Calculated properties

Within revPBE, the (111) face of Al$_{3}$Ag (No. 221) (4.7-Å-thick slab) is found to have a DOS near E$_{F}$ (about ±0.2 eV) of 0.646 states/eV per atom.
Within PBE+D3(BJ), a 2D sheet of CuSnO$_{2}$ (No. 99) (3 ML) (remark: doubtful) is found to have a DOS near E$_{F}$ (about ±0.2 eV) of 0.361 states/eV per atom.
The (0001) face of Pd$_{3}$Zn (No. 194) (6.8-Å-thick slab) was studied in LDA, where its DOS near E$_{F}$ (about ±0.2 eV) equals 1.176 states/eV per atom.
The (010) face of ordered Hf$_{0.4}$Zr$_{0.6}$N (No. 71) (6.8-Å-thick slab) was studied in GGA-PBE, where its DOS near E$_{F}$ (about ±0.2 eV) equals 0.336 states/eV per atom.
Within GGA-PBE, a (001) film of VO2 (about 7 Å thick, with Ti for the outermost V) is found to have a DOS near E$_{F}$ (about ±0.2 eV) of 0.383 states/eV per atom, a spin polarisation in the vicinity of the Fermi level of 83.02 % and a largest single-site spin moment (m$_{max}$) of 0.948 Bohr magnetons.
Within rev-vdW-DF2, a 2D sheet of 2H-vanadium(IV) sulfide (4 ML) is found to have a DOS near E$_{F}$ (about ±0.2 eV) of 0.511 states/eV per atom, a spin polarisation in the vicinity of the Fermi level of -23.91 % and a largest single-site spin moment (m$_{max}$) of 0.748 Bohr magnetons.
Within r²SCAN, the (110) face of RhAl$_{3}$ (No. 123) (4.0-Å-thick slab) is found to have a DOS near E$_{F}$ (about ±0.2 eV) of 0.504 states/eV per atom.
The (101) face of AgAu (No. 123) (14.1-Å-thick slab) was studied in GGA-PBE, where its DOS near E$_{F}$ (about ±0.2 eV) equals 0.260 states/eV per atom.
The (101) surface of Th2Ga (I4/mcm) (9.1 Å film) was studied in r2SCAN+D4, where its DOS near E$_{F}$ (about ±0.2 eV) equals 1.057 states/eV per atom.
IrSn2 (Fm-3m) was studied in GGA-PBEsol, where its DOS near E$_{F}$ (about ±0.2 eV) equals 0.432 states/eV per atom and its avg. Fermi velocity v$_{F}$ equals 7.653 10⁵ m/s.
The (001) face of rock-salt hafnium(IV) carbide (No. 225) (9.2-Å-thick slab) was studied in GGA-PBE, where its DOS near E$_{F}$ (about ±0.2 eV) equals 0.154 states/eV per atom.
Ga$_{2}$NAs (No. 156) was studied in PBEsol+D3(BJ), where its DOS near E$_{F}$ (about ±0.2 eV) equals 0.135 states/eV per atom.